| Crystal | Symmetry | System | Theory | Remark | Result |
|---|---|---|---|---|---|
| InAgAu3 | P3m1, trigonal | neutral gold monovacancy (next to 3 Ag, 6 Au and 2 In), 30-atom cell | DFT-PBE | - | average nearest-neighbor outward relaxation at the defect site -0.134 Å; largest host-atom relaxation distance 0.520 Å |
| CdCl2-type nickelous chloride | - | nanosheet, 1 layer | CHGNet 0.3.0+D3(BJ) (machine-learned potential) | - | cleaving energy 0.26 J m-2 |
| Sn | P63/mmc | (0001) surface, 15.3 Å film, hydrogen-capped | RPBE | - | vacuum work function 4.34 eV |
| wolframite-type scandium orthotantalate (001) surface | - | 10.3 Å film | DFT-PBE | - | mean nearest-neighbour (NN) spacing 1.942 Å; film thickness measured between the outermost atomic centers 9.426 Å; shortest interatomic distance 1.848 Å |
| SbNbS4 | P-6m2, hexagonal | substitutional bromine impurity at the sulfur site (next to 3 Sb), 1 in 16 | MACE-MPA-0 (machine-learned potential) | doubtful: it includes the strain energy of another functional's geometry | substitution energy -1.03 eV |
| CuAl2-type In2Ag (101) surface | - | 6.7 Å film | PW91 | - | vacuum work function 4.03 eV |
| Cs2TiCl4Br2 | Imm2 | - | DFT-PBEsol | - | computed lowest direct bandgap 1.661 eV |
| VMgLiO4 | Cmcm, orthorhombic | neutral magnesium antisite on the lithium site, 28-atom cell | DFT-PBE | - | average nearest-neighbor outward relaxation at the defect site -0.033 Å; largest host-atom relaxation distance 0.117 Å |
| In2ScGaO6 | R3, rhombohedral | - | MACE-MPA-0 (machine-learned potential) | - | ΔEf -2.24 eV/atom |
| dinickel boride (101) surface | I4/mcm, tetragonal | 8.0 Å film | DFT-PBEsol | - | surface energy γ 2.68 J m-2 |
| Bi2Li | Cmcm, orthorhombic | - | DFT-PBEsol | - | mean density of states in a window of roughly ±0.2 eV centred on EF 0.411 states/eV per atom |
| ordered Ge0.5Sn0.5S0.5Se0.5 (11-20) surface | R3m, rhombohedral | 8.0 Å film | DFT-r2SCAN | - | computed electronic band gap 1.16 eV |
| Sn2TiSe6 | R-3, rhombohedral | neutral tin antisite on the selenium site, 36-atom cell | optB88-vdW | - | mean density of states in a window of roughly ±0.4 eV centred on EF 0.346 states/eV per atom |
| NaCl-type tin monoarsenide | - | - | MACE-MPA-0 (machine-learned potential) | - | ΔEf -0.07 eV/atom |
| NbTa5N6 | Pm, monoclinic | neutral nitrogen monovacancy (site 6 of 6), 24-atom cell | rev-vdW-DF2 | - | mean density of states in a window of roughly ±0.4 eV centred on EF 0.227 states/eV per atom |
| AlGa2Sb3 (010) surface | Imm2, orthorhombic | 13.0 Å film | RPBE | doubtful: it includes the strain energy of another functional's geometry | surface energy γ 0.35 J m-2 |